Q: What does optPBE-vdW give for AlGaHf2Rh2 (P-6m2, no. 187) (on the lattice of Ti2Rh2GaAl)?
A: The density of states within about 0.2 eV of the Fermi level is 0.492 states/eV per atom.

Task: estimate the DFT-HSE06 result for Cd2Zn3Ga3 (R32).
Answer: density of states within about 0.2 eV of the Fermi level 0.259 states/eV per atom

Task: estimate the DFT-PBEsol result for Ge3Si4C3 (R3m) (at 3 GPa).
Answer: density of states within about 0.2 eV of the Fermi level 0.186 states/eV per atom

Q: What does DFT-PBEsol give for Co6SbSi (P4/mmm, no. 123) (-2.25% uniaxial strain along [001])?
A: The density of states within about 0.2 eV of the Fermi level is 1.432 states/eV per atom, the spin polarisation near the Fermi level is -29.09 %, the largest spin moment on one atom is 0.680 μB, the magnetocrystalline anisotropy (positive for an easy axis) is 0.019 meV/atom, the magnetocrystalline anisotropy per volume (positive for an easy axis) is 0.269 MJ/m³ and the orbital moment of the most magnetic element is 0.012 μB.

Q: What does optB88-vdW give for rhodplumsite (Pb2Rh3S2) (-0.8% biaxial strain in the (0001) plane)?
A: The density of states within about 0.2 eV of the Fermi level is 0.490 states/eV per atom, the energy relative to the unstrained cell is 1.125 meV/atom and the mean in-plane stress, positive in tension is -1.452 GPa.

Q: What does LAK give for Pt7Sn (Fm-3m)?
A: The density of states within about 0.2 eV of the Fermi level is 1.060 states/eV per atom.

Task: estimate the DFT-PBEsol result for V4W (I4/m, no. 87).
Answer: density of states within about 0.2 eV of the Fermi level 1.370 states/eV per atom

Task: estimate the DFT-r2SCAN result for B2 MnNi (-2% uniaxial strain along [001]).
Answer: density of states within about 0.2 eV of the Fermi level 0.527 states/eV per atom, mean Fermi velocity 4.193 10⁵ m/s, spin polarisation near the Fermi level -39.15 %, largest spin moment on one atom 3.863 μB and uniaxial stress, positive in tension -2.488 GPa

Q: What does MS-B86bl give for IrMnO4 (P2/m, no. 10) (remark: doubtful)?
A: The density of states within about 0.2 eV of the Fermi level is 0.401 states/eV per atom, the spin polarisation near the Fermi level is 58.26 % and the largest spin moment on one atom is 2.991 μB.

Task: estimate the DFT-PBEsol result for AgAu3Ca2Mg2Zn2 (C2, no. 5).
Answer: density of states within about 0.2 eV of the Fermi level 0.413 states/eV per atom

In the lab, unstrained MnPd3 (long-period Cu3Au-type superlattice, I4/mmm) shows an ordered moment of 4.1 μB (powder, for Mn, neutron diffraction).
Q: What does DFT-r2SCAN give for ZrAl3-type MnPd3 (-4.5% biaxial strain in the (001) plane, other dimensions held)?
A: The density of states within about 0.2 eV of the Fermi level is 0.656 states/eV per atom, the spin polarisation near the Fermi level is -23.91 %, the largest spin moment on one atom is 4.079 μB, the energy relative to the unstrained cell is 75.36 meV/atom and the mean in-plane stress, positive in tension is -20.50 GPa.

Task: estimate the SCAN result for Ba3ScO (Pm-3m).
Answer: density of states within about 0.2 eV of the Fermi level 1.559 states/eV per atom

Task: estimate the HISS result for NiSe4Y5 (I4/m, no. 87) (+2.4% biaxial strain in the (001) plane, other dimensions held).
Answer: density of states within about 0.2 eV of the Fermi level 0.579 states/eV per atom, energy relative to the unstrained cell 13.49 meV/atom and mean in-plane stress, positive in tension 3.418 GPa

Task: estimate the GW (G0W0@PBEsol) result for cubic CuLaO3 (at 16 GPa).
Answer: density of states within about 0.2 eV of the Fermi level 0.194 states/eV per atom

Task: estimate the DFT-r2SCAN result for Cr2N (I41/amd).
Answer: density of states within about 0.2 eV of the Fermi level 0.974 states/eV per atom and energy relative to the P-31m structure 67.39 meV/atom

Task: estimate the DFT-PBEsol result for MoPtSi3Ti (Amm2, no. 38) (-1.2% uniaxial strain along [001]).
Answer: density of states within about 0.2 eV of the Fermi level 0.556 states/eV per atom, energy relative to the unstrained cell 0.660 meV/atom and uniaxial stress, positive in tension -1.439 GPa

Task: estimate the SCAN result for GaMn3Zr2 (R-3m, no. 166) (at 5 GPa).
Answer: density of states within about 0.2 eV of the Fermi level 0.801 states/eV per atom

Task: estimate the DFT-PBEsol result for Ag3Au2 (R-3m, no. 166).
Answer: density of states within about 0.2 eV of the Fermi level 0.268 states/eV per atom

Q: What does DFT-HSE06 give for La2Bi2In2O (I4/mmm)?
A: The density of states within about 0.2 eV of the Fermi level is 0.472 states/eV per atom.

Q: What does DFT-HSE06 give for BaGaLi2 (R-3m, no. 166) (on the lattice of BaCu2Ga)?
A: The density of states within about 0.2 eV of the Fermi level is 0.389 states/eV per atom and the mean Fermi velocity is 5.752 10⁵ m/s.

Task: estimate the DFT-PBEsol result for Al4PtSi (P4/mmm, no. 123).
Answer: density of states within about 0.2 eV of the Fermi level 0.271 states/eV per atom

Task: estimate the revTPSS result for titanium phosphide (I41md, no. 109).
Answer: density of states within about 0.2 eV of the Fermi level 0.891 states/eV per atom, mean Fermi velocity 1.941 10⁵ m/s, spin polarisation near the Fermi level -8.48 % and largest spin moment on one atom 0.305 μB

Q: What does r2SCAN+rVV10 give for HfS2Se2Sn (Cm, no. 8)?
A: The density of states within about 0.2 eV of the Fermi level is 0.088 states/eV per atom, the shear modulus (Hill average) is 19.38 GPa, the Young's modulus (Hill average) is 48.61 GPa and the Poisson's ratio (Hill average) is 0.254.

Task: estimate the DFT-PBEsol result for Ni7V (Fm-3m, no. 225) (+3% biaxial strain in the (001) plane).
Answer: density of states within about 0.2 eV of the Fermi level 1.257 states/eV per atom, spin polarisation near the Fermi level -40.56 %, largest spin moment on one atom 0.630 μB, energy relative to the unstrained cell 12.66 meV/atom and mean in-plane stress, positive in tension 6.232 GPa